According to r2SCAN with the gap of HSE06, with independent particles, brannerite-type zinc metavanadate (C2/m) (gap: HSE06, wavelength: 193, period: 100, width: 30, height: 150) has a film refractive index at 193 nm of 2.04 and a k (film, λ = 193 nm) of 1.17. At the r2SCAN+U with the gap of HSE06, with independent particles level, copper(II) pyrovanadate (Cu₂V₂O₇) (P2₁/c) (gap: HSE06, wavelength: 193, period: 100, width: 30, height: 150) shows a film refractive index at 193 nm of 2.25 and a k (film, λ = 193 nm) of 1.18. According to r2SCAN with the gap of G0W0@r2SCAN, with independent particles, lead scandium antimonate (Pb₂ScSbO₆) (Pa3̄) (gap: G0W0, wavelength: 193, period: 100, width: 30, height: 150) has a film refractive index at 193 nm of 2.97 and a k (film, λ = 193 nm) of 1.33. According to r2SCAN with the gap of HSE06, with independent particles, ordered Cd₀.₅Zn₀.₅I₂ (I4̄) (gap: HSE06, wavelength: 193, period: 100, width: 30, height: 150) has a film refractive index at 193 nm of 2.34 and a k (film, λ = 193 nm) of 0.80. According to r2SCAN+rVV10 with the gap of G0W0@r2SCAN, with independent particles, Mg₃Se₄ (P3̄m1) (gap: G0W0, wavelength: 193, period: 100, width: 30, height: 150) has a film refractive index at 193 nm of 3.11 and a k (film, λ = 193 nm) of 1.09. At the r2SCAN+D4 with the gap of HSE06, with independent particles level, CdZrTe2I2 (P-3m1) (gap: HSE06, wavelength: 193, period: 100, width: 30, height: 150) shows a film refractive index at 193 nm of 2.10 and a k (film, λ = 193 nm) of 1.54. At the r2SCAN with the gap of HSE06, with independent particles level, K₈Ba₄Y₄Se₁₁SI₃Br (P2₁/m) (gap: HSE06, wavelength: 193, period: 100, width: 28, height: 150) shows a film refractive index at 193 nm of 2.21 and a k (film, λ = 193 nm) of 1.17. At the r2SCAN with the gap of G0W0@r2SCAN, with independent particles level, Pb3MoO6 (C2/c) (gap: G0W0, wavelength: 193, period: 100, width: 30, height: 150) shows a film refractive index at 193 nm of 2.30 and a k (film, λ = 193 nm) of 1.32.